Computed values

With r2SCAN linear response, mean field, we obtain for NiAs2O6 (P-31m) a mean-field Néel temperature by linear response of 41 K.

With r²SCAN, we obtain for HfIr (P31m) a net magnetic moment of 0.00 μB/atom.

Calculations on ordered KMg₀.₅Cd₃.₅ (I4/mmm) with r²SCAN yield a volume of 28.4 Å³/atom.

With r2SCAN+U, we obtain for Li₉Fe₅F₂₀ (C2) (remark: the magnetic order is undecided) a net magnetic moment of 0.32 μB/atom.

Calculations on LiFe₂F₆ (I2₁2₁2₁) with r2SCAN+U yield a net magnetic moment of 0.00 μB/atom.

Calculations on BaMnS₃ (P6₃/mmc) with PBE yield a density of 4.31 g/cm³, an energy above competing phases of -23 meV/atom and a cohesive energy of 4.21 eV/atom.

Calculations on PrFeRu3Si4 (I4/mmm) with r²SCAN yield a volume of 14.7 Å³/atom.

With r²SCAN, we obtain for NiPtAl₄ (R3̄m) a formation energy of -0.70 eV/atom.